DFT results

According to scalar-relativistic CCSD(T), an isolated pair of neutral Mo and Pb atoms (lowest electronic state found, spin-unrestricted) (remark: unlike r2SCAN's) has a N↑ − N↓ at 1.4 Å separation of 0.00.
At the scalar-relativistic PBE0 level, an isolated neutral S–Zr atom pair (lowest electronic state found, unrestricted calculation) (remark: unlike r2SCAN's) shows a N↑ − N↓ at 1.1 Å separation of 2, a N↑ − N↓ at 1.2 Å separation of 2, a N↑ − N↓ at 1.3 Å separation of 2, a N↑ − N↓ at 1.4 Å separation of 0.00, a N↑ − N↓ at 1.5 Å separation of 0.00 and a N↑ − N↓ at 1.6 Å separation of 0.00.
At the scalar-relativistic MP2 level, an isolated neutral Nb–Tc atom pair (lowest electronic state found, unrestricted calculation) (remark: unlike r2SCAN's) shows a N↑ − N↓ at 0.45 Å separation of 0.00, a N↑ − N↓ at 0.5 Å separation of 0.00, a N↑ − N↓ at 0.6 Å separation of 0.00 and a N↑ − N↓ at 0.7 Å separation of 0.00.
According to scalar-relativistic r²SCAN, an isolated neutral Tc–Pd atom pair (lowest electronic state found, unrestricted calculation) has a N↑ − N↓ at 0.3 Å separation of 1, a N↑ − N↓ at 0.35 Å separation of 3, a N↑ − N↓ at 0.4 Å separation of 1, a N↑ − N↓ at 0.45 Å separation of 3, a N↑ − N↓ at 0.5 Å separation of 5 and a N↑ − N↓ at 0.7 Å separation of 3.
At the scalar-relativistic r²SCAN level, an isolated neutral S–V atom pair (lowest electronic state found, unrestricted calculation) (remark: spin-contaminated, so the true ground state's may differ) shows a N↑ − N↓ at 0.5 Å separation of 1 and a N↑ − N↓ at 0.7 Å separation of 1.
According to scalar-relativistic r²SCAN, an isolated neutral Tc–Au atom pair (lowest electronic state found, unrestricted calculation) has a N↑ − N↓ at 0.4 Å separation of 4, a N↑ − N↓ at 0.45 Å separation of 4, a N↑ − N↓ at 0.5 Å separation of 2, a N↑ − N↓ at 0.6 Å separation of 2, a N↑ − N↓ at 0.7 Å separation of 2 and a N↑ − N↓ at 0.8 Å separation of 4.
At the scalar-relativistic r²SCAN level, an isolated pair of neutral K atoms (lowest electronic state found, spin-unrestricted) shows a N↑ − N↓ at 2.6 Å separation of 0.00, a N↑ − N↓ at 2.8 Å separation of 0.00, a N↑ − N↓ at 3 Å separation of 0.00 and a N↑ − N↓ at 3.25 Å separation of 0.00.
According to scalar-relativistic LDA, an isolated neutral Sr–Tc atom pair (lowest electronic state found, unrestricted calculation) (remark: unlike r2SCAN's) has a N↑ − N↓ at 0.35 Å separation of 3.
According to scalar-relativistic r²SCAN, an isolated neutral Cu–Pd atom pair (lowest electronic state found, unrestricted calculation) has a N↑ − N↓ at 0.3 Å separation of 1, a N↑ − N↓ at 0.35 Å separation of 1, a N↑ − N↓ at 0.4 Å separation of 3, a N↑ − N↓ at 0.45 Å separation of 1, a N↑ − N↓ at 0.5 Å separation of 1 and a N↑ − N↓ at 0.6 Å separation of 1.
At the scalar-relativistic LDA level, an isolated neutral Y–Zr atom pair (lowest electronic state found, unrestricted calculation) (remark: unlike r2SCAN's) shows a N↑ − N↓ at 1.6 Å separation of 1 and a N↑ − N↓ at 2.4 Å separation of 1.
According to scalar-relativistic r²SCAN, an isolated neutral Cd–Sb atom pair (lowest electronic state found, unrestricted calculation) has a N↑ − N↓ at 2.6 Å separation of 3 and a N↑ − N↓ at 2.8 Å separation of 3.
At the scalar-relativistic r²SCAN level, an isolated neutral O–V atom pair (lowest electronic state found, unrestricted calculation) shows a N↑ − N↓ at 0.4 Å separation of 1, a N↑ − N↓ at 0.45 Å separation of 1, a N↑ − N↓ at 0.5 Å separation of 1, a N↑ − N↓ at 0.6 Å separation of 3, a N↑ − N↓ at 0.7 Å separation of 3 and a N↑ − N↓ at 0.8 Å separation of 3.
At the scalar-relativistic r²SCAN level, an isolated neutral Xe–Hg atom pair (lowest electronic state found, unrestricted calculation) shows a N↑ − N↓ at 2.6 Å separation of 0.00, a N↑ − N↓ at 2.8 Å separation of 0.00, a N↑ − N↓ at 3 Å separation of 0.00, a N↑ − N↓ at 3.25 Å separation of 0.00, a N↑ − N↓ at 3.5 Å separation of 0.00 and a N↑ − N↓ at 3.75 Å separation of 0.00.
According to scalar-relativistic PBE0, an isolated neutral F–Bi atom pair (lowest electronic state found, unrestricted calculation) (remark: unlike r2SCAN's) has a N↑ − N↓ at 0.25 Å separation of 2 and a N↑ − N↓ at 0.35 Å separation of 2.
According to scalar-relativistic LDA, an isolated pair of neutral P and Tc atoms (lowest electronic state found, spin-unrestricted) (remark: unlike r2SCAN's) has a N↑ − N↓ at 0.35 Å separation of 2, a N↑ − N↓ at 0.9 Å separation of 0.00, a N↑ − N↓ at 1.3 Å separation of 0.00 and a N↑ − N↓ at 2 Å separation of 2.
At the scalar-relativistic r²SCAN level, an isolated neutral Sr–Te atom pair (lowest electronic state found, unrestricted calculation) shows a N↑ − N↓ at 0.3 Å separation of 2, a N↑ − N↓ at 0.35 Å separation of 2, a N↑ − N↓ at 0.4 Å separation of 2, a N↑ − N↓ at 0.5 Å separation of 6, a N↑ − N↓ at 0.6 Å separation of 2 and a N↑ − N↓ at 0.7 Å separation of 2.
According to scalar-relativistic ωB97M-V, an isolated neutral P–Mo atom pair (lowest electronic state found, unrestricted calculation) (remark: unlike r2SCAN's) has a N↑ − N↓ at 0.2 Å separation of 1.
According to scalar-relativistic r²SCAN, an isolated pair of neutral H and Ta atoms (lowest electronic state found, spin-unrestricted) has a N↑ − N↓ at 0.7 Å separation of 2, a N↑ − N↓ at 0.8 Å separation of 2, a N↑ − N↓ at 0.9 Å separation of 4, a N↑ − N↓ at 1 Å separation of 4, a N↑ − N↓ at 1.1 Å separation of 4 and a N↑ − N↓ at 1.2 Å separation of 4.
At the scalar-relativistic CCSD(T) level, an isolated pair of neutral P and Cd atoms (lowest electronic state found, spin-unrestricted) (remark: unlike r2SCAN's) shows a N↑ − N↓ at 2.2 Å separation of 1.
At the scalar-relativistic r²SCAN level, an isolated neutral Fe–Ni atom pair (lowest electronic state found, unrestricted calculation) shows a N↑ − N↓ at 1.5 Å separation of 4, a N↑ − N↓ at 1.6 Å separation of 4, a N↑ − N↓ at 1.8 Å separation of 4 and a N↑ − N↓ at 2 Å separation of 4.
According to scalar-relativistic r²SCAN, an isolated pair of neutral La and Ta atoms (lowest electronic state found, spin-unrestricted) (remark: spin-contaminated, so the true ground state's may differ) has a N↑ − N↓ at 1.5 Å separation of 0.00, a N↑ − N↓ at 1.6 Å separation of 0.00 and a N↑ − N↓ at 1.8 Å separation of 0.00.
At the scalar-relativistic ωB97M-V level, an isolated neutral Cl–Hg atom pair (lowest electronic state found, unrestricted calculation) (remark: unlike r2SCAN's) shows a N↑ − N↓ at 0.35 Å separation of 1 and a N↑ − N↓ at 0.4 Å separation of 1.
According to scalar-relativistic r²SCAN, an isolated pair of neutral Cr and As atoms (lowest electronic state found, spin-unrestricted) has a N↑ − N↓ at 1.3 Å separation of 5, a N↑ − N↓ at 1.4 Å separation of 3, a N↑ − N↓ at 1.5 Å separation of 3 and a N↑ − N↓ at 1.6 Å separation of 3.
At the scalar-relativistic r²SCAN level, an isolated neutral Al–Bi atom pair (lowest electronic state found, unrestricted calculation) shows a N↑ − N↓ at 0.6 Å separation of 0.00, a N↑ − N↓ at 0.7 Å separation of 0.00, a N↑ − N↓ at 0.8 Å separation of 0.00, a N↑ − N↓ at 0.9 Å separation of 0.00, a N↑ − N↓ at 1 Å separation of 0.00 and a N↑ − N↓ at 1.1 Å separation of 0.00.
According to scalar-relativistic LDA, an isolated pair of neutral Mn and Tc atoms (lowest electronic state found, spin-unrestricted) (remark: unlike r2SCAN's) has a N↑ − N↓ at 0.5 Å separation of 0.00.
According to scalar-relativistic r²SCAN, an isolated pair of neutral Co and Hf atoms (lowest electronic state found, spin-unrestricted) has a N↑ − N↓ at 0.3 Å separation of 5, a N↑ − N↓ at 0.35 Å separation of 5, a N↑ − N↓ at 0.4 Å separation of 5, a N↑ − N↓ at 0.45 Å separation of 3, a N↑ − N↓ at 0.5 Å separation of 3 and a N↑ − N↓ at 0.6 Å separation of 3.
At the scalar-relativistic ωB97M-V level, an isolated neutral Sc–Pt atom pair (lowest electronic state found, unrestricted calculation) (remark: unlike r2SCAN's) shows a N↑ − N↓ at 0.45 Å separation of 3.
According to scalar-relativistic MP2, an isolated neutral La–W atom pair (lowest electronic state found, unrestricted calculation) (remark: less sure, as one determinant describes the pair poorly; unlike r2SCAN's) has a N↑ − N↓ at 2.2 Å separation of 1.
At the scalar-relativistic CCSD(T) level, an isolated neutral Pd–Os atom pair (lowest electronic state found, unrestricted calculation) (remark: unlike r2SCAN's) shows a N↑ − N↓ at 1.2 Å separation of 0.00, a N↑ − N↓ at 1.4 Å separation of 0.00 and a N↑ − N↓ at 1.6 Å separation of 2.
According to scalar-relativistic r²SCAN, an isolated neutral F–Hg atom pair (lowest electronic state found, unrestricted calculation) has a N↑ − N↓ at 0.25 Å separation of 1, a N↑ − N↓ at 0.3 Å separation of 1, a N↑ − N↓ at 0.35 Å separation of 1, a N↑ − N↓ at 0.4 Å separation of 1, a N↑ − N↓ at 0.45 Å separation of 1 and a N↑ − N↓ at 0.5 Å separation of 1.
At the scalar-relativistic Hartree-Fock level, an isolated pair of neutral B and Co atoms (lowest electronic state found, spin-unrestricted) (remark: unlike r2SCAN's) shows a N↑ − N↓ at 0.25 Å separation of 2, a N↑ − N↓ at 0.3 Å separation of 2, a N↑ − N↓ at 0.35 Å separation of 2, a N↑ − N↓ at 0.7 Å separation of 2, a N↑ − N↓ at 0.9 Å separation of 2 and a N↑ − N↓ at 1 Å separation of 2.
At the scalar-relativistic Hartree-Fock level, an isolated pair of neutral Li and Sc atoms (lowest electronic state found, spin-unrestricted) (remark: unlike r2SCAN's) shows a N↑ − N↓ at 0.1 Å separation of 6.